r²SCAN+D3(BJ) gives a (010) slab of monoclinic Ga$_{3}$AlN$_{2}$P$_{2}$ in #8 (8.8 Å film) an E$_{vac}$ − E$_{VBM}$ of 5.55 eV. r²SCAN predicts that a thin film exposing the (100) face of SiO$_{2}$ (about 13 Å thick) has an E$_{vac}$ − E$_{VBM}$ of 9.02 eV. PBEsol predicts that a (11-20) slab of 2H-SiC (4.6 Å film, hydrogen-capped) has an E$_{vac}$ − E$_{VBM}$ of 5.48 eV. PBE gives the (010) surface of brookite TiO2 in Pbca (4.6 Å film) an E$_{vac}$ − E$_{VBM}$ of 8.08 eV. Measurements on TiO2 (phase not stated) find an ionisation energy of 7.3 eV. PBEsol gives a (100) slab of orthorhombic GeSi$_{3}$ in #42 (9.7 Å film, hydrogen-capped) an E$_{vac}$ − E$_{VBM}$ of 4.61 eV. r²SCAN gives a sheet of SnBiSbTe4 in R3m (2 layers) (remark: doubtful) an E$_{vac}$ − E$_{VBM}$ of 4.81 eV. r²SCAN+rVV10 gives the (11-20) surface of MgZn2Te3 in P3m1 (6.7 Å film) an E$_{vac}$ − E$_{VBM}$ of 5.60 eV. WC gives the neutral Se vacancy (VSe) (site 2 of 3) in a sheet of Sb$_{2}$Se$_{3}$ (30-atom cell) an E$_{vac}$ − E$_{VBM}$ of 5.01 eV. LDA gives a 2D sheet of alpha-GaTe (2 layers) an E$_{vac}$ − E$_{VBM}$ of 4.98 eV. Measurements on GaTe (C2/m) find an ionisation energy of 4.95 eV. LDA gives a (010) slab of monoclinic InGa$_{3}$AsPSb$_{2}$ in #8 (10.5 Å film) an E$_{vac}$ − E$_{VBM}$ of 4.89 eV. PBE gives the (11-20) surface of GaAl2AsSb2 in P3m1 (6.4 Å film) an E$_{vac}$ − E$_{VBM}$ of 4.95 eV. PBE predicts that the (010) surface of Ga3AlP2As2 in Cm (3.9 Å film) has an E$_{vac}$ − E$_{VBM}$ of 5.58 eV. LDA predicts that a (100) slab of tetragonal Al$_{5}$PAs$_{4}$ in #82 (8.9 Å film) has an E$_{vac}$ − E$_{VBM}$ of 4.88 eV. LAK gives a 2D sheet of rhombohedral GeSb$_{2}$Se$_{2}$Te$_{2}$ in #160 (1 layer) (remark: doubtful) an E$_{vac}$ − E$_{VBM}$ of 5.81 eV. BLYP predicts that a (11-20) slab of trigonal Pb$_{3}$S$_{2}$Se in #164 (8.4 Å film) has an E$_{vac}$ − E$_{VBM}$ of 4.36 eV. HSE06@PBE predicts that the (11-20) surface of SrPbF4 in R-3m (8.3 Å film) has an E$_{vac}$ − E$_{VBM}$ of 7.22 eV. PBE gives a (10-10) slab of wurtzite InP (10.9 Å film) an E$_{vac}$ − E$_{VBM}$ of 5.16 eV. In the lab, InP (F-43m) shows an ionisation energy of 5.85 eV. LDA predicts that a (11-20) slab of rhombohedral Ga$_{5}$N$_{2}$P$_{2}$As in #160 (5.4 Å film) has an E$_{vac}$ − E$_{VBM}$ of 5.39 eV. PBEsol predicts that a (10-10) slab of wurtzite AlAs (17.4 Å film) has an E$_{vac}$ − E$_{VBM}$ of 5.35 eV. Measurements on AlAs (F-43m) find an ionisation energy of 6 eV. WC predicts that Br incorporated on the S sublattice (BrS) (site 4 of 5) in a sheet of W$_{2}$MoS$_{5}$Se (1 in 15) (remark: doubtful) has an E$_{vac}$ − E$_{VBM}$ of 4.58 eV. LDA gives a 2D sheet of monoclinic HfPtS$_{4}$ in #10 (1 layer) an E$_{vac}$ − E$_{VBM}$ of 6.19 eV. LDA predicts that a 2D sheet of rhombohedral WTe$_{2}$ in #160 (4 layers) (remark: doubtful) has an E$_{vac}$ − E$_{VBM}$ of 4.81 eV. PBE0@PBE gives a (10-10) slab of hexagonal NaSrAs in #189 (13.5 Å film) an E$_{vac}$ − E$_{VBM}$ of 3.56 eV. PBEsol predicts that a (100) slab of tetragonal Cd$_{3}$F$_{2}$Br$_{4}$ in #139 (11.9 Å film) has an E$_{vac}$ − E$_{VBM}$ of 6.89 eV. HSE06 gives a (110) slab of c-BP (20.8 Å film) an E$_{vac}$ − E$_{VBM}$ of 6.01 eV. HSE06@PBE gives a (100) slab of monoclinic GeSi$_{2}$N$_{4}$ in #11 (13.5 Å film) an E$_{vac}$ − E$_{VBM}$ of 7.76 eV. PBE gives a (11-20) slab of rhombohedral RbKH$_{2}$ in #166 (8.3 Å film) an E$_{vac}$ − E$_{VBM}$ of 3.33 eV. PBE gives a (110) slab of galena (PbS) (4.3 Å film) an E$_{vac}$ − E$_{VBM}$ of 4.83 eV. As measured, PbS (Fm-3m) has an ionisation energy of 5 eV (photoemission threshold). rSCAN gives a (10-10) slab of w-AlN (16.2 Å film) an E$_{vac}$ − E$_{VBM}$ of 5.88 eV. As measured, AlN (P63mc) has an ionisation energy of 9.5 eV (air-exposed epitaxial film, unchanged after sputter and anneal, synchrotron ARUPS). HSE06@PBE gives a (001) slab of rocksalt RbF in #225 (8.6 Å film) an E$_{vac}$ − E$_{VBM}$ of 7.48 eV. PBE predicts that the (11-20) surface of GeSnSTe in R3m (8.3 Å film) has an E$_{vac}$ − E$_{VBM}$ of 4.79 eV. PBE gives the (11-20) surface of GaBP2 in P3m1 (8.8 Å film) an E$_{vac}$ − E$_{VBM}$ of 4.97 eV.